formula & space group & functional & ρ$_{calc}$ [g/cm³] & energy of cohesion [eV per atom] \\
\hline
LaAl3N4 & P3121 & DFT (r2SCAN) & 4.64 & 5.72 \\